OFR2 run on TaHf2S4Se2 (space group P3m1, No. 156), Y atom occupying a Ta lattice site (YTa), 1 in 4 (remark: doubtful: it includes the strain energy of another functional's geometry) finished: substitution energy = -2.56 eV
DFT-HSE06 run on Cd3Mg2Se4Te (space group Cm, No. 8) finished: calculated band gap = 1.64 eV
DFT-PBEsol run on Al2Ga3NP4 (010) (space group Cm, No. 8), 5.6 Å film finished: electron affinity = 4.91 eV
DFT-r2SCAN run on Ti3Si (space group Pm-3n, No. 223) finished: lattice constant a = 4.985 Å